DFT results

crystal & symmetry & case & method & remark & result \\
\hline
HfS$_{2}$(P-3m1):As_S 2.08%, 6.2×10²⁰ cm⁻³ & - & non-SOC calculation, bulk layered phase, ordered array of charge-neutral dopants, undoped lattice constants from r2SCAN+rVV10 & HSE06 on r2SCAN+rVV10 geometries & not checked against measurements & computed band gap E$_{g}$ of the undoped host 1.855 eV; computed energy gap between the highest occupied and lowest unoccupied bands of the doped cell on the k-point mesh 0.769 eV \\
a free-standing (-111) film of 6 cation layers cut from monoclinic (P21/c) ZrO2 & - & with 2 H2O taken up on each face, doped with 1 Si for Zr per 44 Å² cell, dopants in the middle layers & r2SCAN on r2SCAN+rVV10 geometries & not checked against measurements & Si solution energy E$_{sol}$ (α-cristobalite as source, monoclinic ZrO$_{2}$ as by-product) 2.120 eV per Si \\
Si vacancy containing added H near the interface of Si$_{3}$N$_{4}$ with the (001) face of Si & - & 3.8 angstroms inside the silicon from interface 1 & HSE06 & one site in one model & total spin magnetization in charge state -2 1 μ_B; shortest bond distance from the H atom, to a neighbouring Si, charge state -2 1.481 Å; IAO partial charge on H (charge state -2) -0.07 e; largest atomic Hirshfeld spin population, on Si, charge state -2 0.25 μ_B \\
pristine Al(111) & - & F atom (in F5W; bonded to W, and to Al of the surface; one of 3 alike) of the adsorbed product of the step WF6 → WF5* + F*, adsorbed at an areal density of 0.91/nm² & RPBE ΔSCF on r2SCAN+rVV10 geometries & its lab check passed, but had no case like this; the product may have lower forms & F 1s core-level binding energy relative to E$_{F}$ (calibrated against one experimental peak) 685.35 eV \\
CHOH adsorbed on O-precovered Ru(0001) with 9.8 O atoms per nm² & - & 1.02 nm² surface supercell & rev-vdW-DF2 & - & Bader net charge Q$_{ads}$ 0.17 e; work function change upon adsorption, ΔΦ -0.35 eV; highest-frequency harmonic mode of the adsorbate 2965 cm^-1 \\
cleavage of the In–O bond by H$_{3}$PO$_{4}$ in water for the In(OH)F(H$_{2}$O)-OIn(OH)$_{2}$(H$_{2}$O) cluster model of In$_{2}$O$_{3}$ & - & 3 additional explicit water molecules, 1 M etchant, pathway in which the metal first binds the incoming group & LC-ωPBE-D3(BJ)/SMD//B3LYP-D4 & this method missed its lab check; includes the metal's uptake of water; the metal may hold too few waters; forms with a further bridge, which can be much lower, were left out & Gibbs free energy of association of the separated reactants into the reactant complex at 25 °C -100.3 kJ mol⁻¹; ΔG‡(TS1) vs. separated reactants (In–O formation, 25 °C) -82.2 kJ mol⁻¹; Gibbs free energy of the product complex relative to the separated reactants at 25 °C -90.6 kJ mol⁻¹ \\
Ni segregant at the N-terminated Ir(111)/TiN(111) coincidence interface & - & A = 1.02 nm² per solute, coincidence lattice of 16:13 surface meshes, azimuthal rotation 13.9°, TiN strained by 0.8% and 0.8% & RPBE & the same calculation in r2SCAN missed its lab check; an idealized interface, with no sites tried inside the TiN & effect of solute on work of separation, per solute atom, Rice-Wang (positive = cohesion-enhancing, negative = embrittling), TiN-side fracture surface carrying the solute 0.73 eV \\
bare rutile SnO2(110) & - & ordered monolayer of the alcohol C8H18O (R-OH → RO* + H*, R = octyl, H* on a surface anion) & rev-vdW-DF2 & not checked against measurements; sensitive to the slab's thickness; a small difference, which magnifies errors; at one density or more, protons moved, so the layer isn't quite the equation's product & ΔE$_{rxn}$ per additional molecule for a coverage change from 3.11 to 4.66 nm⁻² (exothermic if negative) -1.1 eV \\
ruthenium aluminide (RuAl) & No. 221 & Re diffusion by exchange with a vacancy, substituting for Al, as a complex with a vacant Al site & optB86b-vdW on r2SCAN geometries & not checked against measurements; activation energies built on it missed their lab check & activation energy for migration in three dimensions 4.51 eV; highest saddle-point energy for solute jumps, relative to the most stable solute–vacancy pair 4.51 eV \\
amorphous ternary oxide containing indium and gallium in a mole ratio of 1 to 2 & - & Ga atom (bonded to 5 O; to 4 O without the defect; 3.85 Å from the defect) at an O vacancy holding one H (charge +1; as H on metal; the missing O was bonded to 3 Ga; nearest metals Ga at 1.7 Å, Ga at 1.9 Å, Ga at 2.2 Å, In at 3.2 Å and Ga at 3.7 Å) & LAK on r2SCAN geometries & such values missed their lab check; a learned potential made the glass; includes a lasting rearrangement of the glass & nuclear quadrupole coupling constant C_Q of ⁷¹Ga -15.1 MHz \\
wurtzite aluminum nitride & - & complex formed by C substituting for N and Zn substituting for Al, charge -1, spin 1/2, about C3v symmetry, nucleus: Al with 4 N at 1.89 to 1.93 Å, 2.86 Å from the atom with the most spin & DD-PBE0 on HSE06 geometries & the isotropic part lacks core polarization & isotropic hyperfine parameter a for ²⁷Al -1.94 MHz; ²⁷Al anisotropic hyperfine constant b (A∥ = a + 2b) 0.47 MHz \\
reaction Ir(C2H4)2(Cp)* → Ir(C2H4)(Cp)* + C2H4* on Ir(211) precovered with 7.7 NH per nm² & - & 1.82 nm² surface supercell & rev-vdW-DF2 & this method missed its lab check on clean surfaces' barriers; the barrier may be too high, as the path starts above the reactants' lowest state; DFT didn't follow the whole path & TS energy vs. gas-phase reactant -0.57 eV \\
β-Si3N4(10-10) with 4.5 NH2 and 4.5 NH per nm², after replacing 1.5 NH2 per nm² by F & - & 1.32 nm² cell & r2SCAN+rVV10 & - & average Bader charge, before surface modification, on surface Si atoms that receive 1 added F 3.21 e; post-modification mean Bader charge of surface Si bound to 1 added F 3.26 e; mean interatomic distance, prior to modification, along the Si–N back bonds that stay intact, for surface Si binding 1 added F 1.733 Å; mean Si–N back-bond length after modification, intact back bonds of surface Si bonded to 1 added F 1.710 Å \\
Al-substituting Zr at the [001] symmetric tilt Σ5 (310) grain boundary in CsCl-type RhAl & - & Al substitutional site, 1.3 Å off the boundary plane, 1 solute/0.84 nm² & r2SCAN & not checked against measurements & E$_{seg}$ relative to a substitutional site in bulk RhAl (negative if bound) -0.31 eV \\
amorphous phase of In-Ga-Zn-O with 3:2:1 cation stoichiometry & - & O atom (bonded to 3 In and 1 Ga; 3.88 Å from the defect) at interstitial H (charge +1; as a hydroxyl; nearest metals Zn at 2.3 Å, In at 2.4 Å, In at 2.6 Å, In at 2.7 Å and In at 3.5 Å) & HSE06 on r2SCAN geometries & such values missed their lab check; a learned potential made the glass & C_Q (e²qQ/h) of ¹⁷O 3.47 MHz \\
WSi$_{2}$N$_{4}$ homobilayer, layers parallel, sliding from AbBcBbA BcCaCcB into AbBcBbA CaAbAaC stacking & - & under -2% biaxial strain, stacking listed bottom to top, anions in uppercase & LDA & not checked against measurements & in-plane lattice constant held at that of the equally strained single layer 2.827 Å; change in the electrostatic potential step (top vacuum minus bottom vacuum) -214.2 mV; switchable P_2D (half the absolute change in vertical dipole per area) 0.948 pC/m; barrier height along the sliding path 8.09 meV per unit cell; sliding energy barrier per unit area 1.169 meV/Å²; critical shear stress for interlayer sliding 361 MPa \\